Calculated properties

r²SCAN gives CuIr3Ca2Si4 [P-4m2] an electric field gradient (EFG) Vzz at calcium nuclei of 1.71 ×10²¹ V/m², a Ca quadrupolar asymmetry parameter ηQ of 0.36, an absolute value of eQV_zz/h at the calcium nucleus of 1.69 MHz, a highest Ca NQR frequency of 0.357 MHz, an electric field gradient (EFG) Vzz at copper nuclei of 3.84 ×10²¹ V/m² and a Cu quadrupolar asymmetry parameter ηQ of 0.00.
r²SCAN gives NaCu3MnS4 [P-43m] an electric field gradient (EFG) Vzz at sulfur nuclei of -0.89 ×10²¹ V/m², a S quadrupolar asymmetry parameter ηQ of 0.00, an absolute value of eQV_zz/h at the sulfur nucleus of 1.49 MHz and a highest S NQR frequency of 0.747 MHz.
r2SCAN+rVV10 predicts that HgAlTeI [P3m1] has an electric field gradient (EFG) Vzz at iodine nuclei of 57.4 ×10²¹ V/m², an I quadrupolar asymmetry parameter ηQ of 0.00, an absolute value of eQV_zz/h at the iodine nucleus of 954 MHz and a highest I NQR frequency of 286 MHz.
r²SCAN gives Tl2ReF7 [C2/c] an electric field gradient (EFG) Vzz at thallium nuclei of 5.55 ×10²¹ V/m², a Tl quadrupolar asymmetry parameter ηQ of 0.77, an electric field gradient (EFG) Vzz at rhenium nuclei of -23.5 ×10²¹ V/m², a Re quadrupolar asymmetry parameter ηQ of 0.39, an absolute value of eQV_zz/h at the rhenium nucleus of 1103 MHz and a highest Re NQR frequency of 322 MHz.
r²SCAN gives ZnFeCr2N [P4/mmm] an electric field gradient (EFG) Vzz at zinc nuclei of -1.11 ×10²¹ V/m², a Zn quadrupolar asymmetry parameter ηQ of 0.00, an absolute value of eQV_zz/h at the zinc nucleus of 3.26 MHz, a highest Zn NQR frequency of 0.978 MHz, an electric field gradient (EFG) Vzz at nitrogen nuclei of 1.31 ×10²¹ V/m² and a N quadrupolar asymmetry parameter ηQ of 0.00.
r2SCAN+rVV10 gives PaScTe4 [C2/m] an electric field gradient (EFG) Vzz at scandium nuclei of -0.197 ×10²¹ V/m², a Sc quadrupolar asymmetry parameter ηQ of 0.48, an absolute value of eQV_zz/h at the scandium nucleus of 1.05 MHz and a highest Sc NQR frequency of 0.219 MHz.
r²SCAN predicts that ScMnCuSe3 [P21/m] has an electric field gradient (EFG) Vzz at copper nuclei of 1.53 ×10²¹ V/m², a Cu quadrupolar asymmetry parameter ηQ of 0.03, an absolute value of eQV_zz/h at the copper nucleus of 8.12 MHz, a highest Cu NQR frequency of 4.06 MHz, an electric field gradient (EFG) Vzz at manganese nuclei of -1.90 ×10²¹ V/m² and a Mn quadrupolar asymmetry parameter ηQ of 0.98.
r2SCAN+U gives MgNiMnO9P2 [Pnma] an electric field gradient (EFG) Vzz at magnesium nuclei of -1.45 ×10²¹ V/m², a Mg quadrupolar asymmetry parameter ηQ of 0.24, an absolute value of eQV_zz/h at the magnesium nucleus of 6.97 MHz, a highest Mg NQR frequency of 2.07 MHz, an electric field gradient (EFG) Vzz at nickel nuclei of 3.11 ×10²¹ V/m² and a Ni quadrupolar asymmetry parameter ηQ of 0.60.
r2SCAN+rVV10 predicts that HfBaSe3 [C2221] has an electric field gradient (EFG) Vzz at barium nuclei of 5.29 ×10²¹ V/m², a Ba quadrupolar asymmetry parameter ηQ of 0.00, an absolute value of eQV_zz/h at the barium nucleus of 30.2 MHz, a highest Ba NQR frequency of 15.1 MHz, an electric field gradient (EFG) Vzz at hafnium nuclei of -13.2 ×10²¹ V/m² and a Hf quadrupolar asymmetry parameter ηQ of 0.03.
r2SCAN+rVV10 predicts that Al2Si4O10(O2) [P-1] has an electric field gradient (EFG) Vzz at aluminum nuclei of -0.85 ×10²¹ V/m², an Al quadrupolar asymmetry parameter ηQ of 0.95, an absolute value of eQV_zz/h at the aluminum nucleus of 3.00 MHz and a highest Al NQR frequency of 0.800 MHz.
r²SCAN gives CaCm2H8 [Immm] an electric field gradient (EFG) Vzz at calcium nuclei of 1.14 ×10²¹ V/m², a Ca quadrupolar asymmetry parameter ηQ of 0.39, an absolute value of eQV_zz/h at the calcium nucleus of 1.12 MHz and a highest Ca NQR frequency of 0.237 MHz.
r²SCAN predicts that AgSbSeS [P4/mmm] has an electric field gradient (EFG) Vzz at silver nuclei of 1.69 ×10²¹ V/m², an Ag quadrupolar asymmetry parameter ηQ of 0.00, an electric field gradient (EFG) Vzz at antimony nuclei of -7.37 ×10²¹ V/m², a Sb quadrupolar asymmetry parameter ηQ of 0.00, an absolute value of eQV_zz/h at the antimony nucleus of 96.8 MHz and a highest Sb NQR frequency of 29.0 MHz.
r²SCAN predicts that SrCa3Pb2 [Pmc21] has an electric field gradient (EFG) Vzz at strontium nuclei of 2.69 ×10²¹ V/m², a Sr quadrupolar asymmetry parameter ηQ of 0.42, an absolute value of eQV_zz/h at the strontium nucleus of 19.8 MHz and a highest Sr NQR frequency of 3.26 MHz.
r²SCAN predicts that Sr2YBiO6 [C2/m] has an electric field gradient (EFG) Vzz at strontium nuclei of -5.43 ×10²¹ V/m², a Sr quadrupolar asymmetry parameter ηQ of 0.55, an absolute value of eQV_zz/h at the strontium nucleus of 40.0 MHz, a highest Sr NQR frequency of 6.51 MHz, an electric field gradient (EFG) Vzz at yttrium nuclei of -2.56 ×10²¹ V/m² and an Y quadrupolar asymmetry parameter ηQ of 0.03.
r2SCAN+rVV10 predicts that ScSiTe3 [P-31m] has an electric field gradient (EFG) Vzz at tellurium nuclei of 39.5 ×10²¹ V/m² and a Te quadrupolar asymmetry parameter ηQ of 0.04.
r²SCAN predicts that Y6Cu2C [P21/c] has an electric field gradient (EFG) Vzz at copper nuclei of 2.08 ×10²¹ V/m², a Cu quadrupolar asymmetry parameter ηQ of 0.42, an absolute value of eQV_zz/h at the copper nucleus of 11.1 MHz, a highest Cu NQR frequency of 5.69 MHz, an electric field gradient (EFG) Vzz at carbon nuclei of 0.18 ×10²¹ V/m² and a C quadrupolar asymmetry parameter ηQ of 0.35.